First-principles data

Q: What does r²SCAN + SOC + Boltzmann transport give for SrCu2Ga (space group R-3m) (remark: the same calculation in r2SCAN missed its lab check)?
A: The electrical resistivity due to phonon scattering at 373 K, current along a is 12.5 micro-ohm cm, the phonon-limited electrical resistivity along c at 373 K is 120 micro-ohm cm and the average electrical resistivity over crystal directions at 373 K, phonon scattering only is 17.8 micro-ohm cm.

Q: What does r²SCAN+rVV10 give for MeOH adsorbed on bare Si0.5Ge0.5(100), with buckled dimers (p(2×2)) (molecularly adsorbed at 0.82 per nm²) (remark: one random arrangement of the alloy)?
A: The deformation energy of the surface is 0.17 eV, the molecular deformation energy on adsorption is 0.05 eV, the ΔE_int of the deformed adsorbate and slab is -1.40 eV, the non-local van der Waals contribution to the adsorption energy is -0.20 eV, the ZPE change on adsorption is 0.07 eV and the highest harmonic wavenumber of the adsorbate is 3564 1/cm.

Task: estimate the PBEsol on r²SCAN+rVV10 geometries result for a freestanding anatase-phase (I41/amd) TiO2 nanosheet with (112) faces and 6 cation layers (2 H2O(ads) per side per cell, cell area 29 Å²) (remark: not checked against measurements; these methods wrongly put other TiO2 phases below rutile).
Answer: energy relative to bulk rutile (P42/mnm) and isolated H2O at 0 K -178.3 meV per cation and bulk energy difference ΔE (parent crystal minus P42/mnm rutile) -63.4 meV per cation

Task: estimate the HSE06 on r²SCAN geometries result for an O atom (neighbours Ga at 1.86 Å (which has 4 O), Zn at 1.95 Å (3 O), Zn at 2.00 Å (4 O), Zn at 2.02 Å (4 O); 3.37 Å from the defect) at an O vacancy (charge +1; the missing O was bonded to 4 Zn; nearest metals Zn at 1.8 Å, Zn at 1.9 Å, Zn at 2.4 Å, Zn at 3.0 Å and Zn at 3.1 Å) in amorphous gallium-zinc oxide (1:5 Ga:Zn) (remark: not checked against measurements; a learned potential made the glass; this form is never the stable one in HSE06).
Answer: isotropic component of the ¹⁷O hyperfine tensor -35.1 MHz, ¹⁷O hyperfine principal value (smallest in magnitude) -28.1 MHz, intermediate-magnitude principal component of the oxygen-17 hyperfine interaction -28.2 MHz and principal ¹⁷O hyperfine coupling constant of largest magnitude -49.0 MHz

Q: What does B2GP-PLYP-D3(BJ)//ωB97X-D3(BJ) give for the gas-phase ion-pair formation e⁻ + BH2(vinyl) → BH(vinyl)⁺ + H⁻ + e⁻ (remark: not checked against measurements)?
A: The thermochemical onset at 0 K is 10.73 eV.

Q: What does optB88-vdW//r²SCAN+rVV10 give for the reaction [C5H13O2Si]* + Mo(NtBu)2(NMe2)2 → NMe2* + [C5H13O2Si]Mo(NtBu)2(NMe2)* (Mo(NtBu)2(NMe2)2 = bis(tert-butylimido)bis(dimethylamido)molybdenum) at a full inhibitor layer of trimethoxy(propyl)silane (bound by Si(nPr)(OMe)3 → SiC5H13O2* + CH2O* + ½ H2; 2.0 per nm²) on clean Mo(110) (1.54 nm² periodic slab model) (remark: not checked against measurements)?
A: The final-state energy with products adsorbed, relative to reactants at infinite separation is 1.18 eV.

Task: estimate the RPBE result for Pt vacancy hopping in Pt (space group Fm-3m) (path: a nearest-neighbour hop) (remark: the same calculation in PBEsol missed its lab check).
Answer: lowest eigenvalue of the saddle-point elastic dipole tensor relative to the orientation-averaged ground state (positive for lattice expansion) 0.4 eV, middle eigenvalue of ΔP = P_saddle − ⟨P_ground state⟩, with ⟨ ⟩ the average over orientations (positive for lattice expansion) 2.6 eV and highest principal value of the activation elastic dipole tensor (saddle point minus orientation-averaged ground state, positive for expansion) 9.5 eV

Q: What does B3LYP-D4/C-PCM give for the first transition state in the aqueous cleavage of the Zn-O bond of Zn(OH)(H2O)2-OGa(OH)2(H2O) (a cluster model of an oxide of In, Ga, Zn or Sn, such as IGZO or ITO) by oxalic acid (3 further explicit waters, etchant at 1 mol/L, a path on which the metal first binds the new group; at this point: Zn-O forms)?
A: The Zn(central)–O(leaving) bond length is 2.043 Å, the imaginary frequency magnitude is 54 1/cm, the Zn-O distance (forming bond) is 2.988 Å and the ∠(incoming group···central atom–leaving group) is 97 degrees.

Q: What does LDA give for perovskite LaYbO3 (stress-free, space group Pnma, pseudocubic axes a ≤ b ≤ c) (remark: not checked against measurements)?
A: The avg. ∠M–X–M (X = anion linking MX₆ octahedra) is 141.7 degrees and the largest deviation of α, β or γ from 90° is 1.8 degrees.

Q: What does rev-vdW-DF2 give for the reaction 11/3 TiSi2(s) + Ti(CH3)2Cp2(g) → 22/3 SiC(s) + 14/3 TiC(s) + 8 H2(g) (remark: this method missed its lab check, putting depositions too far uphill)?
A: The electronic energy of reaction is -6.19 eV, the Gibbs reaction energy at 200 °C, all gases at 1 bar each is -11.10 eV, the Gibbs reaction energy at 300 °C, all gases at 1 bar each is -11.76 eV and the Gibbs reaction energy at 400 °C, all gases at 1 bar each is -12.43 eV.

Task: estimate the r2SCAN result for Y:Hf0.5Zr0.5O2 in the antipolar Pbca phase, 12.5 cation% Y, with compensating V_O on 3.12% of O sites (cell and ions relaxed to zero stress, single Hf14Zr14Y4O62 SQS cell) (remark: not checked against measurements).
Answer: total energy difference with respect to the polar Pca2_1 polymorph -0.6 meV per formula unit

Q: What does r²SCAN+rVV10 give for HfCl4 adsorbed on amorphous Al2O3 with 7.2 F per nm² (molecularly adsorbed at 0.90 per nm²) (remark: one small patch, and a learned potential made the glass; the surface is metastable, as it has a lower form; at best metastable, as a reacted form is lower in r2SCAN+rVV10)?
A: The deformation energy of the surface is 0.77 eV, the molecular deformation energy on adsorption is 0.81 eV, the ΔE_int of the deformed adsorbate and slab is -3.13 eV, the non-local van der Waals contribution to the adsorption energy is -0.59 eV, the ZPE change on adsorption is 0.03 eV and the highest harmonic wavenumber of the adsorbate is 376 1/cm.